Simulation summary

## amorphous Si3N4 slab bearing 4.3 NH2 and 4.3 NH per square nanometer of surface, etch step (*N)3SiF + HCl(g) → (*N)2SiClF + *NH (HCl breaking the Si-N back bond), Si site, starting coordination 1 F (1.60 Å) + 3 N (1.73, 1.76, 1.78 Å), rupture of the 1.73 Å bond, lateral cell area 1.16 nm²
transition-state theory on RPBE//r2SCAN+rVV10 results
remark: r2SCAN+rVV10 missed its lab check on barriers; a higher saddle may lie on the way; a lower path may exist; a proton is already shared or passed in the adsorbed state; its edge-sharing tetrahedra may be unusually reactive; one patch of a glass that a learned potential made; one site of one small amorphous model; the surface is metastable, as it has a lower form
log10 of the rate constant of crossing the barrier in s⁻¹ (from the adsorbed state, 25 °C): -10.9
log10 of the rate constant of crossing the barrier in s⁻¹ (from the adsorbed state, 250 °C): -0.9
log10 of the rate constant of crossing the barrier in s⁻¹ (from the adsorbed state, 600 °C): 4.5